DFT results

Crystal, Theory, Remark, Result
surface reaction Al(CH3)2(ads) + RhCl(CO)2(ads) → Al(CH3)2Cl(ads) + Rh(CO)2(ads) on Rh(211), harmonic transition-state theory on RPBE//rev-vdW-DF2, further bonds break past the saddle, "log10 of the forward rate constant in s⁻¹ (200 °C, per site at unit coverages) 8.3; log10 of the forward rate constant in s⁻¹ (300 °C, per site at unit coverages) 9.0; log10 of the forward rate constant in s⁻¹ (400 °C, per site at unit coverages) 9.4; log10 of the backward rate constant in s⁻¹ (300 °C, per site at unit coverages) 4.3"
carbon-depositing step CH3C(O)2CHC(C)O* → CH3C(O)2CHCO* + C* on the (100) face of iridium, harmonic transition-state theory on rev-vdW-DF2, this method missed its lab check on barriers, "log10 of the forward rate constant in s⁻¹ (200 °C) 3.1; log10 of the forward rate constant in s⁻¹ (300 °C) 4.9; log10 of the forward rate constant in s⁻¹ (400 °C) 6.3; log10 of the backward rate constant in s⁻¹ (300 °C, per site at unit coverages) -1.1"